{"compound": "amorphous SiO2 surface at a coverage of 4.1 OH per nm²", "system": "N atom (in a molecule with no bond to the surface; bonded to H, C and N; donating an H bond to O) of intact adsorbed 1,2,4-triazole, θ = 0.69 nm⁻²", "method": "HSE06 ΔSCF on r2SCAN+rVV10 geometries", "remark": "its lab check passed, but had no case like this; one small patch, and a learned potential made the glass; the surface is metastable, as it has a lower form", "nitrogen 1s ionisation energy referred to the adsorbate-free surface's vacuum level after calibration against a single measured line [eV]": 407.44}
{"compound": "β-Si3N4(0001) with 6.0 NH2 and 6.0 NH per nm²", "system": "surface N atom (bonded to H and Si, and to Si of the adsorbate; donating an H bond to N; 0.1 Å below the adsorbate-free surface's top heavy atom) beside the adsorbed product of the step N-H* + SiCl4 → N-SiCl3* + HCl, coverage 0.67 per nm²", "method": "r2SCAN ΔSCF on r2SCAN+rVV10 geometries", "remark": "its lab check passed, but had no case like this; the product may have lower forms", "nitrogen 1s ionisation energy referred to the adsorbate-free surface's vacuum level after calibration against a single measured line [eV]": 401.68, "nitrogen 1s core-electron binding energy shift (ΔCEBE) from the same level in the substrate [eV]": 1.26, "initial-state part of BE(N 1s) − BE(substrate N 1s) [eV]": 0.87, "final-state (screening) contribution to the N 1s binding energy shift from the substrate line [eV]": 0.39}
{"compound": "bare AlN (10-10) substrate", "system": "surface N atom (bonded to 3 Al, and to C of the adsorbate; level with the adsorbate-free surface's top heavy atom) beside intact adsorbed C2H4, θ = 1.08 nm⁻²", "method": "HSE06 ΔSCF on r2SCAN+rVV10 geometries", "remark": "its lab check passed, but had no case like this", "nitrogen 1s ionisation energy referred to the adsorbate-free surface's vacuum level after calibration against a single measured line [eV]": 401.60, "nitrogen 1s core-electron binding energy shift (ΔCEBE) from the same level in the substrate [eV]": 0.47}
{"compound": "Ir(111) surface with a 1/4 ML (2×2) oxygen overlayer in fcc hollow sites", "system": "N atom (in C10H28N5Ta; bonded to H, 2 C and Ta) of reacted Ta(NMe2)5 (split into C10H28N5Ta (on Ir and O) and 2 × H (on Ir)), θ = 0.98 nm⁻²", "method": "PBEsol ΔSCF on r2SCAN+rVV10 geometries", "remark": "its lab check passed, but had no case like this; other products may be lower", "binding energy Eb of the nitrogen 1s level with respect to the Fermi energy after calibration to one experimental line [eV]": 399.46}
{"compound": "gaseous (3-aminopropyl)triethoxysilane (APTES)", "system": "N atom (bonded to 2 H and C), free molecule", "method": "PBEsol ΔSCF on r2SCAN+rVV10 geometries", "nitrogen 1s ionisation energy referred to the vacuum level and calibrated against one measured line [eV]": 404.61, "N 1s XPS peak shift in binding energy, referenced to N with 3 bonded H neighbours in NH3 vapour [eV]": -0.91}
{"compound": "gaseous tris(dimethylamino)silane (SiH(NMe2)3)", "system": "N atom (bonded to 2 C and Si; one of 3 alike), free molecule", "method": "RPBE ΔSCF on r2SCAN+rVV10 geometries", "nitrogen 1s ionisation energy referred to the vacuum level and calibrated against one measured line [eV]": 403.70, "N 1s XPS peak shift in binding energy, referenced to N with 3 bonded H neighbours in NH3 vapour [eV]": -1.82}
{"compound": "bare, unpassivated (001) surface of the C54 polymorph of TiSi2", "system": "N atom (bonded to 2 Si and 2 Ti of the surface) of reacted NO (split into N (on Si and Ti) and O (on Si and Ti)), θ = 0.64 nm⁻²", "method": "RPBE ΔSCF on r2SCAN+rVV10 geometries", "remark": "its lab check passed, but had no case like this; the thin slab distorts; the surface is metastable, as it has a lower form; other products may be lower", "binding energy Eb of the nitrogen 1s level with respect to the Fermi energy after calibration to one experimental line [eV]": 396.81}
{"compound": "amorphous Al2O3 with 7.2 OH per nm²", "system": "N atom (bonded to H and 2 C, and to Al of the surface) of intact adsorbed HNEtMe, coverage 0.90 per nm²", "method": "r2SCAN ΔSCF on r2SCAN+rVV10 geometries", "remark": "one small patch, and a learned potential made the glass; the surface is metastable, as it has a lower form", "nitrogen 1s ionisation energy referred to the adsorbate-free surface's vacuum level after calibration against a single measured line [eV]": 405.59}